Rh3Ru5 (P2/m) was studied in r2SCAN, where its lattice constant a equals 4.655 Å, its lattice constant b equals 2.676 Å, its lattice constant c equals 8.897 Å, its density equals 12.39 g/cm³, its mean distance to the nearest neighbour equals 2.670 Å and its β of the conventional cell equals 100.1 °.

Within PBEsol, Pt$_5$Yb (Cm) is found to have a lattice constant a of 8.982 Å, a lattice constant b of 5.246 Å, a lattice constant c of 5.170 Å, a β of the conventional cell of 124.8 ° and a mean distance from the Yb site to its 16 nearest neighbours of 3.092 Å.

AlCuNiHf (P$\bar{3}$m1) was studied in r2SCAN, where its lattice constant a equals 4.116 Å, its lattice constant c equals 7.958 Å, its density equals 9.323 g/cm³ and its mean distance to the nearest neighbour equals 2.501 Å.

MnLi$_2$Cl$_4$ (I$\bar{4}$2m) (+1.6% biaxial strain in the (001) plane) was studied in PBEsol, where its lattice constant a equals 5.627 Å, its lattice constant c equals 10.45 Å, its density equals 2.114 g/cm³, its mean distance to the nearest neighbour equals 2.341 Å, its shortest distance from Li to its first shell of neighbours equals 2.370 Å and its longest distance from Li to its first shell of neighbours equals 2.370 Å.